Q: What does AM05 give for Hf(Nb)^0 in HfNbAlC (space group P-3m1, trigonal) (supercell of 32 atoms)?
A: The DOS within ~0.4 eV of EF is 0.350 states/eV per atom.

Task: estimate the rSCAN result for RhCuAl4 (space group I422, tetragonal).
Answer: DOS within ~0.4 eV of EF 0.376 states/eV per atom

Task: estimate the DFT (LDA) result for V(Ge)^0 (site 6 of 7) in SiGe7 (space group Cm, monoclinic) (supercell of 32 atoms).
Answer: DOS within ~0.4 eV of EF 0.158 states/eV per atom

Q: What does revPBE give for Hf2Zr3N5 (space group Immm, orthorhombic)?
A: The DOS within ~0.4 eV of EF is 0.313 states/eV per atom.

Q: What does DFT-r2SCAN give for Ta2Ag (space group Cmmm, orthorhombic)?
A: The DOS within ~0.4 eV of EF is 0.843 states/eV per atom.

Q: What does DFT-PBE give for Bi(Hf) in HfZrCN (space group P4/mmm, tetragonal) (substituted fraction x = 1/8)?
A: The DOS within ~0.4 eV of EF is 0.220 states/eV per atom.

Q: What does DFT-PBE give for bcc Fe?
A: The DOS within ~0.4 eV of EF is 0.935 states/eV per atom, the spin polarisation of the electronic states near the Fermi level is 30.68 % and the largest atomic spin magnetic moment is 2.201 Bohr magnetons.
In the lab, it shows an ordered moment of 2.2 μB (for Fe, polarized neutron diffraction).

Task: estimate the DFT-PBEsol result for Zr(Ti) (site 2 of 2) in Ti5CoIn2N2 (space group I4/mmm, tetragonal) (doped with 5% zirconium) (remark: not the ground state).
Answer: DOS within ~0.4 eV of EF 0.973 states/eV per atom, spin polarisation of the electronic states near the Fermi level -7.44 %, total magnetization of the cell 3.85 Bohr magnetons and largest atomic spin magnetic moment 0.520 Bohr magnetons

Q: What does DFT-r2SCAN give for Sn substituting for Si in Hf2CSi (space group Imm2) (25% Sn)?
A: The DOS within ~0.4 eV of EF is 0.589 states/eV per atom.

Q: What does DFT-PBEsol give for Pb substituting for Al (next to 9 Al and 5 Ru) in Ru2Al3 (space group I4/mmm) (1 in 15)?
A: The DOS within ~0.4 eV of EF is 0.313 states/eV per atom.

Task: estimate the DFT-r2SCAN result for OsPt4 (space group R-3m, rhombohedral).
Answer: DOS within ~0.4 eV of EF 1.087 states/eV per atom

Q: What does DFT (LDA) give for V(Ti)^0 (site 1 of 2) in HfTi3N4 (space group R-3m, rhombohedral) (supercell of 32 atoms)?
A: The DOS within ~0.4 eV of EF is 0.344 states/eV per atom.